Calculated properties

With r²SCAN, we obtain for Ge solute at the (11$\bar{2}$2)[1$\bar{1}$00] symmetrical tilt grain boundary in hcp Ru (solute concentration at the boundary of 1 atom/0.95 nm²) (remark: only its sign was checked against measurements; the host has moments that may be an artifact) an effect of solute on work of separation, per solute atom, Rice-Wang (positive = cohesion-enhancing, negative = embrittling), ground-state solute site on either fracture surface of -1.87 eV and a ΔW$_{sep}$ per unit area with the solute on its preferred fracture surface, at the most stable site of -0.32 J/m^2.
With PBEsol, we obtain for Ni at the Σ13 (510)[001] symmetric tilt grain boundary in bcc Mo (one solute atom per 0.76 nm²) (remark: only its sign in r2SCAN was checked against measurements) an effect of solute on work of separation, per solute atom, Rice-Wang (positive = cohesion-enhancing, negative = embrittling), ground-state solute site on either fracture surface of -0.13 eV.
With r²SCAN, we obtain for W_Rh at the Σ3 (111)[1$\bar{1}$0] STGB in CsCl-type RhAl (solute concentration at the boundary of 1 atom/0.61 nm²) (remark: not checked against measurements; the fracture surfaces are metastable) a free-surface minus interface segregation energy per solute atom (Rice-Wang, negative = embrittling), with the solute at its as-cleaved surface site of 0.99 eV, an areal change in separation energy caused by the solute, with no solute rearrangement to other sites on the fracture surface of 0.26 J/m^2 and a FS segregation energy of the solute from a substitutional site in bulk RhAl, solute remaining at the site exposed by cleavage (negative = bound) of 0.13 eV.
Calculations on Cr segregated at the Σ3 (112)[1$\bar{1}$0] symmetric tilt grain boundary in fcc Rh (solute concentration at the boundary of 1 atom/0.71 nm²) with PBEsol (remark: only its sign in r2SCAN was checked against measurements) yield an effect of solute on work of separation, per solute atom, Rice-Wang (positive = cohesion-enhancing, negative = embrittling), ground-state solute site on either fracture surface of -0.23 eV.